First-principles data

* individual Cu adatom on Ni(111) at +1.5% (tensile) in-plane biaxial strain: RPBE closest Ni separation at the energetically most favourable adsorption site 2.41 Å, vertical distance above the outermost atom of the clean surface, at the minimum-energy site 1.89 Å, net atomic charge from Bader analysis at the most stable site 0.06 e, absolute Hirshfeld spin moment of the adatom at its most stable site 0.04 μ_B, energy cost of moving from the fcc to the hcp hollow 0.019 eV